Calculated properties

## monoclinic zirconium(IV) oxide, yttrium–silicon complex (YZr–SiZr)
DFT (r2SCAN) results
metastable double acceptor level (−/2−) above Ev: 4.24 eV

## alpha-aluminum(III) oxide, silicon–hafnium complex (SiAl–HfAl)
hybrid DFT (HSE06) results
metastable double acceptor level (−/2−) above Ev: 6.98 eV
metastable double acceptor level (−/2−) below Ec: 1.13 eV
metastable triple acceptor level (2−/3−) above Ev: 7.93 eV
metastable triple acceptor level (2−/3−) below Ec: 0.18 eV